DFT results

p(2×2)-reconstructed clean Si(100) with buckled dimers, one impact of a neutral 25 eV Br atom, normal incidence, impact line 1.79 Å from a top Si atom and 0.84 Å from another Si atom 1.4 Å below the top, slab at 0 K by r2SCAN meta-GGA (remark: not checked against measurements; a longer run might end differently; one trajectory, not a mean) -> lasting energy change (of the relaxed slab holding the Br and whatever left it, at rest, over the untouched slab and the free projectile) -1.44 eV
($\bar{1}$11) facet of monoclinic HfO$_2$ hydroxylated to 2.3 terminal and 2.3 bridging OH sites per nm², band of the Hf-O stretch of OH bonded to two Hf (mixed with the bend of OH bonded to two Hf; the higher in wavenumber of 2 such; one mode per cell) at the reacting site before the step O-H* + O-HfCl3* → (O)2HfCl2* + HCl (earlier: HfCl4 binds at O-H and loses Cl as HCl), 1.3 nm² surface cell by r2SCAN+rVV10 -> mean length of the stretching bonds 2.047 Å, Cartesian force constant between the bond's two atoms (along the bond) 11.4 eV/Å²